Simulation summary

Calculations on BaYAgTe3 (Cmcm) with perturbation theory (r2SCAN) yield an electronic permittivity, as AMSET was given it of 7.9.
Calculations on LaCrPO6 (Cc) with r2SCAN+U yield a bulk modulus of 173 GPa.